Calculated properties

Crystal & Symmetry & Case & Functional & Remark & γ_surf [J m⁻²] \\
\hline
Y6Rh5Cu & Cmmm & (112) surface & r²SCAN & - & 1.31 \\
monoclinic NaS₈V₄ & Cm & (111) face & r²SCAN & - & 0.23 \\
orthorhombic AlNO₄ & Pnma & (100) face & r²SCAN & - & 0.33 \\
cubic Al₁₂Mo & Im3̄ & (100) face & r²SCAN & - & 1.26 \\
tetragonal AlAu₄Sc₂Zn & P4/mmm & (101) face & r²SCAN & - & 1.20 \\
orthorhombic B₄N₂O₃ & Fdd2 & (311) face & r²SCAN & may be polar & 1.68 \\
triclinic Ag₂CF₆O₂Ru & P1̄ & (001) face & r²SCAN & - & 0.07 \\
tetragonal AgAl₂CuS₄ & I4̄ & (110) face & r²SCAN & - & 0.81 \\
Nb2Fe & P-3m1 & (02-21) surface & r²SCAN & - & 2.52 \\
B8 MgTe & - & (112̄4) face & r2SCAN+rVV10 & - & 0.54 \\
ScAsS & Cmcm & (010) surface & r²SCAN & - & 0.49 \\
monoclinic CaMnP₂Zn & P2₁/m & (001) face & r²SCAN & - & 0.87 \\
monoclinic BiFeMnO₁₂Sb₂Sr₃ & Cc & (100) face & r²SCAN & - & 1.10 \\
tetragonal Co₃Ni₄Pt & P4/mmm & (110) face & LDA & - & 2.86 \\
monoclinic H₃Pr & C2/m & (710) face & r²SCAN & - & 0.73 \\
tetragonal Co₃Fe₅Ni₂ & P4/mmm & (105) face & r²SCAN & - & 2.30 \\
chalcopyrite MgSb₂Si & - & (102) face & r²SCAN & - & 0.57 \\
orthorhombic BaMgS₂ & Pnma & (001) face & r2SCAN+rVV10 & - & 0.70 \\
Rb3Cu2O5 & Cmcm & (021) surface & r2SCAN+U & - & 0.24 \\
monoclinic Co₃Pd₂V & C2/m & (100) face & r²SCAN & - & 1.93 \\
rhombohedral AsBr₃Ge₆Te₆ & R3m & (011̄2) face & r2SCAN+rVV10 & - & 0.26 \\
monoclinic Ca₂O₈Tc₃ & C2/m & (311̄) face & r²SCAN & - & 1.06 \\
SrMgZr3CN4 & R3m & (0001) surface & r²SCAN & - & 1.57 \\
cubic InSe₄Ti₂ & Fd3̄m & (210) face & r²SCAN & perhaps lowered by a distortion & 0.42 \\
CsCl-type AuCs & Pm3̄m & (321) face & r²SCAN & - & 0.19 \\
monoclinic Ca₂HfO₆Ru & Cc & (010) face & r²SCAN & - & 1.42 \\
trigonal Mn₁₁Nb₄V₃ & P3̄m1 & (011̄2) face & PBEsol & - & 3.29 \\
monoclinic Co₃Fe₄Ni & P2/m & (114) face & r²SCAN & - & 2.53 \\
alpha-O₃Rh₂ & - & (101̄4) face & r²SCAN & - & 1.94 \\
Rb2KI2 & P3m1 & (01-11) surface & r2SCAN+rVV10 & - & 0.18 \\
trigonal Be₄O₅V & P3m1 & (011̄1) face & r2SCAN+U & may be polar & 1.69 \\
cubic NiSc₄Zn & F4̄3m & (331) face, no spin & r²SCAN & - & 1.48 \\